Computed values

When a (0 0 1)-oriented surface of tetragonal ErNiSb$_2$ (P4/nmm) is calculated with RPBE, the DFT-RPBE adsorption energy E$_{ads}$ of C is 3.47 eV and the E$_{ads}$ of CH$_3$ (RPBE) is 0.78 eV.
When RbLaTiO4 (Pnma) is calculated with DFT-r2SCAN, the mean atomic volume is 16.0 Å³ per atom.